First-principles data

According to r²SCAN, potassium hexafluorotantalate(V) (KTaF6) [Cmme, #67] has a calculated band gap of 6.5 eV. At the r2SCAN+rVV10 level, CdTl3F5 [P4/nmm, #129] shows a calculated band gap of 3.1 eV.